Calculated properties

barium scandium zirconium oxide (Ba2ScZrO6) (Fm-3m) / PBEsol (remark: without LO-TO splitting) / highest-frequency Γ mode without LO–TO splitting: 743 cm^-1